We ran r2SCAN+rVV10 on TlCaPuBr6 (P-31c) and found that its distance to the next valence band of its spin is 0.00 eV and its distance to the valence top of the other spin is 0.98 eV.
When Cs3Sb2Br6Cl3 (P-3m1) is calculated with r2SCAN+rVV10, the nearest neighbours (Sb–Br) is 2.66 Å, the nearest neighbours (Sb–Cl) is 2.80 Å and the nearest neighbours (Cs–Cl) is 3.78 Å.
When La5Sn3 (P6_3/mcm) is calculated with r2SCAN, the magnetisation is 0.12 T and the spin polarisation at Fermi level is 63 %.
When VNiRhIr (Pmmm) is calculated with r2SCAN, the mean spins with what they induce (V) is 0.62 μB.
When Ta2CoNiIr2Zn2 (P-4m2) is calculated with r2SCAN, the sizes of spin moments (with spin-orbit coupling, Co) is 1.57 μB, the sizes of spin moments (with spin-orbit coupling, Ni) is 0.00 μB and the net spin moment (with spin-orbit coupling) is 0.00 μB per formula unit.
When Ni12PtGa3 (P4/mmm) is calculated with r2SCAN, the formation energy is -0.22 eV/atom.
We ran r2SCAN on CaPt2Sn4 (Pnma) and found that its electrons per atom (filled shells, Pt 5d) is 9.1, its band centre from the Fermi level (filled shells, Pt 5d) is -3.97 eV, its electrons per atom (filled shells, Sn 5s) is 1.5, its band centre from the Fermi level (filled shells, Sn 5s) is -7.60 eV, its electrons per atom (filled shells, Sn 5p) is 2.7 and its band centre from the Fermi level (filled shells, Sn 5p) is -3.75 eV.
When BaSrRhIn (R3m) is calculated with r2SCAN+rVV10, the nearest neighbours (Rh–In) is 2.65 Å, the nearest neighbours (Sr–In) is 3.33 Å and the nearest neighbours (Ba–Rh) is 3.43 Å.
When Ti3MnFe4 (P4/mmm) is calculated with r2SCAN, the magnetic moment is 1.02 μB/atom.
When Ba2GdFeO6 (Fm-3m) is calculated with r2SCAN+U, the formation energy is -2.68 eV/atom.
We ran r2SCAN on ZnB2O4 (C2/c) and found that its mean Bader basin volume (Zn) is 8.9 Å³, its mean Bader basin volume (B) is 1.2 Å³ and its mean Bader basin volume (O) is 11.2 Å³.
When HfZrTiNi4As4 (Pm) is calculated with r2SCAN, the formation energy is -0.81 eV/atom.